HSE06 gives a configurationally random alloy of Ag2.25Cu0.75PSe4 (Pmn21) a calculated E_gap with SO coupling of 1.33 eV.